Calculated properties

formula  functional  shortest Hf–Si bond length between adsorbate and surface [angstrom]  d$_{min}$(Hf_ads-Hf_surf) [angstrom]  shortest C–Hf bond length between adsorbate and surface [angstrom]  shortest H–Hf bond length between adsorbate and surface [angstrom]  maximum Hf–C bond distance in the adsorbate [angstrom]  longest C–C bond in the adsorbed species [angstrom]
Hf(CH3)Cp2 adsorbed on Si-terminated HfSi(210) (axes b < c < a)  rev-vdW-DF2  2.67  3.21  2.46  2.19  2.58  1.44